Computed values

α-Al2O3 in R-3c, La on Al's site next to Y on Al's site, charge +1, spin 1/2, about C1 symmetry, nucleus: Al with 6 O at 1.84 to 1.97 Å, 1.87 Å from the atom with the most spin by r²SCAN on HSE06 geometries => aluminum-27 nuclear quadrupole coupling eQV_zz/h 2.22 MHz, integrated spin magnetization in the atom's Voronoi volume -0.004 electrons
AlN, Si_Al-Zr_Al associate, charge +1, spin 1/2, about C1 symmetry, nucleus: Al with 4 N at 1.86 to 1.95 Å, 3.27 Å from the atom with the most spin by PBEsol on HSE06 geometries (remark: the sign means little, as η is near 1) => aluminum-27 nuclear quadrupole coupling eQV_zz/h 4.16 MHz